Calculated properties

HISS + transition-state theory with a kT/h prefactor gives near-interfacial V_O in a stack of nitrided SiO2 on the polar basal planes of 4H-SiC (0.4 Å into the amorphous SiO2 from interface 1, the Si face, (0001), of 4H-SiC against nitrided SiO2, total charge 0, reaction: Si-Si + HCl → Si-Cl + H-Si) (remark: one path at one site in one model; may include a change elsewhere in the stack; not checked against measurements) a log10 of the zero-point-corrected forward rate per second (at 125 °C) of 2.4, a log10 of the zero-point-corrected forward rate per second (at 400 °C) of 6.9, a log10 of the zero-point-corrected reverse rate per second (at 125 °C) of -12.1 and a log10 of the zero-point-corrected reverse rate per second (at 400 °C) of -1.6. G0W0@ωB97X-D3(BJ)//ωB97X-D3(BJ) gives gaseous Hf(MeCp)2Me(OMe) (name: methoxo(methyl)bis(methylcyclopentadienyl)hafnium) (remark: not checked against measurements) a binding energy of occupied level 1 (counted from the highest, with levels of like energy grouped) of 8.1 eV, a binding energy of occupied level 2 (counted from the highest, with levels of like energy grouped) of 8.6 eV, a binding energy of occupied level 3 (counted from the highest, with levels of like energy grouped) of 9.3 eV, a binding energy of occupied level 4 (counted from the highest, with levels of like energy grouped) of 10.1 eV, a binding energy of occupied level 5 (counted from the highest, with levels of like energy grouped) of 10.3 eV and a binding energy of occupied level 6 (counted from the highest, with levels of like energy grouped) of 12.3 eV. PBEsol predicts that Ge segregant at the Σ11 (113)[1-10] STGB in fcc Ir (1 solute atom per 0.86 nm²) (remark: only its sign in r2SCAN was checked against measurements) has a Rice-Wang change in the work of separation per solute atom (negative if embrittling) (solute left where the cleavage finds it) of -1.59 eV. r2SCAN on r2SCAN+rVV10 geometries predicts that a Cl atom (bonded to Zr, and to Co of the surface; one of 2 alike) of intact adsorbed ZrCl4 on bare Co(0001) slab (surface coverage 1.19 nm⁻²) has a Bader charge of Cl (ground state) of -0.65 e, a Bader charge of Cl (with the core hole, counting its charge) of -0.04 e and an adsorbate's gain of Bader electrons with the core hole (which overstates the charge transfer) of 0.62. HSE06 ΔSCF on r2SCAN+rVV10 geometries gives an Al atom (in C2H5Al; bonded to C, and to 3 O of the surface) of the adsorbed product of the step O-H* + O-AlEt2* → (O)2AlEt* + C2H6 (earlier: AlEt3 monomer binds at O-H and loses Et as C2H6) on hydroxylated hexagonal La2O3(0001) (10.0 OH/nm²) (surface coverage 0.83 nm⁻²) (remark: not checked against measurements; one of several forms of this termination; the surface is metastable, as it has a lower form; the product may have lower forms; a little less sure, as it converged slowly) a core-level Al 2p3/2 binding-energy shift (relative to Al bonded to 3 C in gaseous AlEt3) of -2.83 eV. rev-vdW-DF2//r2SCAN+rVV10 predicts that the etch step (*As)2(*AsH)InBr → the surface without it + InBr(g) (InBr leaving; once the site has reacted with 1 HBr) on clean InAs(110) (cell area 1.57 nm²) (remark: not checked against measurements; the products lie above the transition state; the saddle covers only part of the step) has an activation barrier of 1.71 eV and an overall barrier (largest rise from any state to a later one, desorption included) of 1.94 eV. RPBE on r2SCAN geometries gives Sb_Os at the (0001) I2 stacking fault in Os [P63/mmc] (remark: not checked against measurements; the reference site may not be converged) a segregation energy (on the site nearest the fault plane, negative if bound) of -0.955 eV. r²SCAN gives an In atom (neighbours O at 2.05, 2.06, 2.06 and 2.11 Å; nearest metal Zn at 3.15 Å; 3.94 Å from the defect) at an O vacancy with one H 2.5 Å away (charge 0; as H on metal; the missing O was bonded to 1 In, 1 Ga and 1 Zn; the metals nearest to the vacant site are In at 2.0 Å, Zn at 2.2 Å, In at 2.6 Å, Ga at 3.1 Å and Zn at 3.1 Å) in underdense amorphous InGaZnO4 of density 5.24 g/cm³ (remark: not checked against measurements; a learned potential made the glass; this method's Ga and In couplings were 30 to 70% too small in two measured radicals; the isotropic part lacks core polarization; this form is never the stable one in HSE06) an isotropic ¹¹⁵In hyperfine coupling of 40.8 MHz, a principal ¹¹⁵In hyperfine value (smallest in size) of 39.9 MHz, a principal ¹¹⁵In hyperfine value (middle in size) of 40.6 MHz and a principal ¹¹⁵In hyperfine value (largest in size) of 41.8 MHz. r2SCAN ΔSCF on r2SCAN+rVV10 geometries gives an O atom (in C4H10AlO4; bonded to C and O; accepting an H bond from O) of the adsorbed product of the step O-AlMe(OiPr)* + O3 → O-Al(OiPr)(OOOMe)* (earlier: AlMe2(OiPr) monomer binds at O-H and loses Me as CH4) on hydroxylated α-Al2O3(0001) termination with 15.3 μ-OH/nm² (surface coverage 0.73 nm⁻²) (remark: its lab check passed, but had no case like this; the product may have lower forms; less sure, as electrons probably drifted into a level that the hole pulls down) a core-level O 1s binding energy (from the vacuum level of the adsorbate-free surface, calibrated to one measured line) of 537.63 eV, a core-level O 1s binding-energy shift (relative to the substrate's own line) of 3.39 eV and a final-state (screening) part of the O 1s shift (relative to the substrate's own line) of 0.02 eV. DD-PBE0 on HSE06 geometries gives zinc substituting for magnesium (Zn_Mg) in rocksalt MgO (charge +1, spin 1/2, about D2h symmetry, nucleus: Mg with 6 O at 2.07 to 2.13 Å, 2.13 Å from the atom with the most spin, mean of 4 alike) (remark: the sign means little, as η is near 1) a quadrupole coupling eQVzz/h of ²⁵Mg of 1.16 MHz. PBEsol ΔSCF on r2SCAN geometries gives Ir on Si's site in zinc-blende SiGe [F-43m] (an ordered alloy, charge -1, atom: Ge with 3 Si at 2.37 Å and 1 Ir at 2.38 Å, 2.4 Å from the defect) (remark: such values missed their lab check; metastable, as the same atoms form a lower defect; the ground state's spin is unsure; one k-point can split like atoms by about 0.3 eV) a core-level Ge 2p binding-energy shift (relative to the perfect crystal) of -0.85 eV. r²SCAN gives an added fluorine atom in amorphous Ti47N33O20 (single-cell value, site of lowest energy, neighbors Ti (2.05 Å), Ti (2.23 Å), Ti (2.25 Å)) (remark: a most stable site has a host atom moved to another place, and a lower one may have been missed; a learned potential made the glass) a vibrational frequency of F in the fixed host (lowest of three modes) of 194 cm⁻¹, a vibrational frequency of F in the fixed host (middle of three modes) of 239 cm⁻¹ and a vibrational frequency of F in the fixed host (highest of three modes) of 379 cm⁻¹. binary-encounter-Bethe (BEB) theory on G0W0 levels//ωB97X-D3(BJ) gives gaseous GeO(OH)2 (name: dihydroxooxogermanium) (remark: this method missed its lab check) a peak total electron-impact ionization cross section of 8.50 Å². G0W0@ωB97X-D3(BJ)//ωB97X-D3(BJ) gives gaseous In(MeCp)Me2 (name: dimethyl(methylcyclopentadienyl)indium) (remark: not checked against measurements) a binding energy of occupied level 2 (counted from the highest, with levels of like energy grouped) of 8.0 eV, a binding energy of occupied level 3 (counted from the highest, with levels of like energy grouped) of 9.6 eV, a binding energy of occupied level 4 (counted from the highest, with levels of like energy grouped) of 11.1 eV, a binding energy of occupied level 5 (counted from the highest, with levels of like energy grouped) of 12.1 eV, a binding energy of occupied level 6 (counted from the highest, with levels of like energy grouped) of 12.3 eV and a binding energy of occupied level 7 (counted from the highest, with levels of like energy grouped) of 13.0 eV. HISS + one-dimensional multiphonon theory with HSE06 coupling gives iridium substituting for titanium (Ir_Ti) in antiferrodistortive TiSrO3 (total spin moment of 2 μB in the +1 charge state and 1 μB in the 0 charge state) (remark: depends on the cell's size; may include a distortion of the host itself; from an extrapolated curve; other routes probably dominate; such values missed their lab check badly, and real capture can be far faster) a direct multiphonon capture cross-section at 300 K (electron capture at charge +1) of 5.6e-18 cm². ωB97X-D3(BJ) predicts that the gas-phase reaction SiH2I2 + (CH3)2NNH2 → SiHI2NHN(CH3)2 + H2 has a Si-H distance (reacting bond in the first reactant) of 1.48 Å, a Si-H Mayer bond order (reacting bond in the first reactant) of 0.94, a Hirshfeld charge on the Si in the first reactant of 0.24 e, a H-N distance (reacting bond in the second reactant) of 1.01 Å and a H-N Mayer bond order (reacting bond in the second reactant) of 0.99.